First-principles data

| compound | space group | method | result |
|---|---|---|---|
| Ir4YZn8 | I4/mmm | DFT (r2SCAN) | interband ε2 (0.5 eV) 113; interband ε2 (0.75 eV) 39; interband ε2 (1 eV) 22; interband ε2 (1.25 eV) 16; interband ε2 (1.5 eV) 12; interband ε2 (2 eV) 7.4 |
| BaGa4Pt | Cmcm | DFT (r2SCAN) | electrons per atom (filled shells, Ba 5p) 5.9; band centre from the Fermi level (filled shells, Ba 5p) -13.12 eV; electrons per atom (filled shells, Pt 5d) 8.9; band centre from the Fermi level (filled shells, Pt 5d) -3.83 eV; electrons per atom (filled shells, Ga 4s) 1.3; band centre from the Fermi level (filled shells, Ga 4s) -5.81 eV |
| Co3La | Pmmn | DFT (r2SCAN) | nearest neighbours (Co–Co) 2.37 Å; nearest neighbours (La–Co) 2.87 Å |
| lithium metatantalate | Cmcm | DFT (r2SCAN) | hole mass (along c) 1.8 m_e; hole mass (along b) 1.8 m_e; hole mass (along a) 6.4 m_e |
| AlBa3Fe2O9 | P-3m1 | r²SCAN+U | wavelength (dip in reflectance) 570 nm; reflectance (dip in reflectance) 18 % |
| Co2GaGd6 | Immm | DFT (r2SCAN) | states at the Fermi level per eV per atom of its element (Gd 5d) 0.51; states at the Fermi level per eV per atom of its element (Gd 4f) 0.020; states at the Fermi level per eV per atom of its element (Co 3d) 0.33; states at the Fermi level per eV per atom of its element (Ga 4s) 0.018; states at the Fermi level per eV per atom of its element (Ga 4p) 0.39 |
| O4TiV | Pm | r²SCAN+U | Curie temperature 30 K; mean field temperature 42 K; Curie Weiss temperature 42 K; magnon bandwidth 37 meV; spin wave stiffness 62 meV Å²; exchange stiffness 0.37 pJ/m |
| Ca2Rh4InGe3 | P-4m2 | DFT (r2SCAN) | colour CIELAB (L*) 80; colour CIELAB (a*) 1; colour CIELAB (b*) 6; colour CIELAB (C*) 6 |
| BiIn2GaS6 | C2/c | r²SCAN+rVV10 | mean Bader basin volume (Bi) 23.2 Å³; mean Bader basin volume (In) 17.6 Å³; mean Bader basin volume (Ga) 13.2 Å³; mean Bader basin volume (S) 29.7 Å³ |
| Ba2CmReO6 | Fm-3m | DFT (r2SCAN) | site moments (Cm) 6.23 μB; site moments (Re) -0.87 μB |
| BaIr2Ga3 | Cmcm | DFT (r2SCAN) | permittivity at 633 nm (ε1) -6.0; permittivity at 633 nm (ε2) 14 |
| Br5CePr | P2_1/m | r²SCAN+rVV10 | nearest neighbours (Ce–Br) 2.98 Å; nearest neighbours (Pr–Br) 3.02 Å |